DFT results

DFT (r2SCAN) predicts that BeCd4S5 (space group I-4) has an average electron effective mass of 0.19 m_e. HISS predicts that ZnBi2O4 (space group C2/m) has a theoretical band-gap energy of 3.32 eV. DFT (PBEsol) gives W2Ru7Pt (space group P3m1) a density of electronic states g(E) within roughly 0.2 eV on either side of the Fermi level of 0.856 states/eV per atom. DFT (PBEsol) predicts that Ru4LiGaGe2 (space group P4/mmm) has a density of electronic states g(E) within roughly 0.2 eV on either side of the Fermi level of 0.855 states/eV per atom. DD-r2SCANH gives KAuSe2 (space group P4/mbm) a theoretical band-gap energy of 1.73 eV. MACE-MPA-0 (machine-learned potential) predicts that CoIn2Si2 (space group C2/m) has a heat of formation of 0.02 eV/atom. PBEsol+SOC predicts that MnCo2Pb (space group Fm-3m) (under uniaxial strain of -1.5% in the [001] direction) has a density of electronic states g(E) within roughly 0.2 eV on either side of the Fermi level of 0.364 states/eV per atom, a max. atomic spin moment ms of 3.222 Bohr magnetons and a largest orbital moment magnitude on any atom of 0.044 Bohr magnetons. PET-OMAD-S (machine-learned potential) gives Ag2InBS4 (space group I-4) a cell volume per atom of 19.6 Å³ per atom. MACE-MPA-0 (machine-learned potential) gives CoPt2Zn (space group P4mm) (remark: without LO-TO splitting) a maximum zone-center phonon frequency (no LO-TO splitting) of 218 cm-1. DFT (r2SCAN) predicts that Ti3V3C4 (space group P3m1) has a density of electronic states g(E) within roughly 0.2 eV on either side of the Fermi level of 0.445 states/eV per atom, a spin polarisation of the electronic states near the Fermi level of 1.71 % and a max. atomic spin moment ms of 0.735 Bohr magnetons. DFT-LDA gives CBrN (space group R3m) a lowest zone-center optical phonon frequency (negative if imaginary) of 143.4 cm-1. GAM gives Mg3Cd3S4Se2 (space group P3m1) ((0001) in-plane biaxial strain of -1.5%) a theoretical band-gap energy of 1.32 eV.